Computed values

A pair made of H at an interstitial site and the O vacancy in rutile germanium oxide (defect charge +1, point group C2v) was studied in RPBE at r²SCAN's lattice (remark: the H fills the vacancy), where its average H–Ge bond length over 2 bonds to the defect H equals 1.850 Å.